First-principles data

ordered Sn₀.₂₅Si₀.₇₅ [P4̄m2], As-for-Sn substitution, 1 of 8 replaced by GGA-PBEsol -> substitutional energy 0.14 eV
MnP-type PtSi by PW91 -> density of states N(E) averaged over approximately EF ± 0.2 eV 0.248 states/eV per atom
ReSTe [F-43m], (001) surface, 10.0 Å film by PET-OMat-S (machine-learned potential) -> surface energy per unit area 0.56 J/m2
CoBi [P6₃/mmc], neutral missing Co atom, supercell of 32 atoms, under cobalt-rich conditions by GGA-PBEsol -> formation enthalpy -0.35 eV
rocksalt TaC [Fm3̄m], vanadium-for-Ta substitution, 1 of 16 replaced by GGA-PBE -> density of states N(E) averaged over approximately EF ± 0.4 eV 0.345 states/eV per atom
In2AlGaAs3Sb [Pm] by GGA-PBEsol -> atomic volume 26.8 Å³ per atom
ordered SrHf₀.₂₅Zr₀.₂₅Ti₀.₅O₃ [Pmm2] by r²SCAN (remark: doubtful) -> directional harmonic mean hole mass ⟨1/mh*⟩⁻¹ 1.346 m_e
sinoite (Si₂N₂O), (010) facet, 5.5 Å thin film by GGA-PBEsol -> EA 3.79 eV
ScAgP₂S₆ [P3̄1c] by LDA -> directional harmonic mean hole mass ⟨1/mh*⟩⁻¹ 2.063 m_e
CoCu₃ [Fm3̄m] by EAM (force field) (remark: without LO-TO splitting) -> highest phonon wavenumber at q = 0 (without LO–TO splitting) 238 1/cm
Heusler Ni₂MnSn, (110) facet, 6.3 Å thin film by GGA-PBE -> density of states N(E) averaged over approximately EF ± 0.2 eV 0.583 states/eV per atom, degree of spin polarisation around EF -14.31 %, highest spin moment of any atom 4.004 Bohr magnetons
Cd₂HgSeTe₂ [P3m1], (112̄0) facet, 4.5 Å thin film by SCAN -> EA 3.77 eV